Calculated properties

r2SCAN predicts that Nbᵢ migration in tantalum disilicide (TaSi₂) (P6₂22, hexagonal) has a magnetic moment of Nb (at the transition state) of 0 μB, a relaxation volume (at the transition state) of 25.2 Å³, a shortest Nb-Si distance (at the transition state) of 2.36 Å and a shortest Nb-Ta distance (at the transition state) of 2.54 Å.